With DFT (r2SCAN), we obtain for Ti$_2$CrRu in P4/mmm a cell volume per atom of 14.5 Å³/atom.
Calculations on Sc$_3$ZrCo in C2/m with DFT (r2SCAN) yield a cell volume per atom of 21.9 Å³/atom.
Calculations on LiLaSb$_2$ in P4/nmm with r2SCAN+rVV10 yield a cell volume per atom of 26.5 Å³/atom.
With DFT (r2SCAN), we obtain for Sc$_4$Mg$_5$In in C2/m a cell volume per atom of 22.7 Å³/atom.
With DFT (r2SCAN), we obtain for Ba$_3$PtAu in C2/m a cell volume per atom of 35.6 Å³/atom.
With DFT (r2SCAN), we obtain for FeNi$_6$Rh in P4/mmm a cell volume per atom of 11.2 Å³/atom.
With DFT (r2SCAN), we obtain for CrCoAs in P-62m a cell volume per atom of 13.3 Å³/atom.
Calculations on MgPdP in P-62m with DFT (r2SCAN) yield a cell volume per atom of 15.6 Å³/atom.